Formula; Space group; System; Theory; Result
Nb4N5; I4/m; +1.5% uniaxial strain along [100], other dimensions held; r²SCAN; "mean distance to the nearest neighbour 2.115 Å; shortest distance from N to its first shell of neighbours 2.084 Å; longest distance from N to its first shell of neighbours 2.257 Å"
CsRbCaBrI₃; Imm2; on the lattice of CsRbCaClI3; r²SCAN; "mean distance to the nearest neighbour 3.174 Å; mean distance from the Br site to its 2 nearest neighbours 2.681 Å"
WN; Pm3̄m; +2% biaxial strain in the (001) plane, other dimensions held; r²SCAN; "mean distance to the nearest neighbour 2.064 Å; shortest distance from W to its first shell of neighbours 2.050 Å; longest distance from W to its first shell of neighbours 2.091 Å"
Pd₂InGa; Fm3̄m; on the lattice of Pd2InAl; r²SCAN; "mean distance to the nearest neighbour 2.744 Å; mean distance from the Ga site to its 8 nearest neighbours 2.744 Å"
NbAgRu; P6₃/mmc; on the lattice of NbCuAg; r²SCAN; "mean distance to the nearest neighbour 2.605 Å; mean distance from the Ru site to its 11 nearest neighbours 2.771 Å"
α-AgGaO2; R-3m; -3% uniaxial strain along [0001], other dimensions held; r²SCAN; "mean distance to the nearest neighbour 1.996 Å; shortest distance from Ag to its first shell of neighbours 2.042 Å; longest distance from Ag to its first shell of neighbours 2.042 Å"
In2Al2P3As; Amm2; on the lattice of In2Al2P3Sb; r²SCAN; "mean distance to the nearest neighbour 2.490 Å; mean distance from the As site to its 4 nearest neighbours 2.572 Å"
MnPt₃; Pm3̄m; on the lattice of MnFe3; r²SCAN; "mean distance to the nearest neighbour 2.625 Å; mean distance from the Pt site to its 12 nearest neighbours 2.625 Å"
FeCN₂; R3̄m; on the lattice of MnCN2; r²SCAN; "mean distance to the nearest neighbour 1.484 Å; mean distance from the Fe site to its 6 nearest neighbours 2.236 Å"
delafossite CuInO₂; R3̄m; +3.6% shear strain between [0001] and [1-100]; HSE06; "mean distance to the nearest neighbour 1.924 Å; shortest distance from Cu to its first shell of neighbours 1.839 Å; longest distance from Cu to its first shell of neighbours 1.839 Å"
HgZnSn₂Sb₄; I4̄; +4.5% shear strain between [110] and [001]; r²SCAN; "mean distance to the nearest neighbour 2.714 Å; shortest distance from Hg to its first shell of neighbours 2.790 Å; longest distance from Hg to its first shell of neighbours 2.812 Å"
D019 WCo3; P63/mmc; -3% uniaxial strain along [0001], other dimensions held; r²SCAN; "mean distance to the nearest neighbour 2.457 Å; shortest distance from W to its first shell of neighbours 2.495 Å; longest distance from W to its first shell of neighbours 2.527 Å"